Simulation summary

Compound  Case  Theory  Remark  ΔEel for the reaction [eV]  Gibbs reaction energy at 200 °C, all gases at 1 bar each [eV]  Gibbs reaction energy at 300 °C, all gases at 1 bar each [eV]  Gibbs reaction energy at 400 °C, all gases at 1 bar each [eV]
reaction Ir(hfac)(CO)2(g) + 1/4 B2H6(g) → Ir(s) + 1/2 BH2OC(CF3)(CHC(CF3)(O))(g) + 1/2 Hhfac(g) + 2 CO(g)  Hhfac: hexafluoroacetylacetone (enol), hfac: hexafluoroacetylacetonate  r2SCAN+rVV10//rev-vdW-DF2  this method missed its lab check, putting depositions too far uphill  0.93  -0.42  -0.68  -0.94